First-principles data

phonons alone in PBEsol, with the spins held in order, at 300 K predicts that cubic Laves phase LuFe$_{2}$ has an intrinsic (phonon-limited) resistivity ρ at 300 K of 21.35 μΩ cm and a mean free path of conduction electrons at 300 K limited by lattice vibrations alone of 5.7 nm.
phonons alone in PBEsol, with the spins held in order, at 300 K predicts that Co2FeAl [Fm-3m] has an intrinsic (phonon-limited) resistivity ρ at 300 K of 5.35 μΩ cm.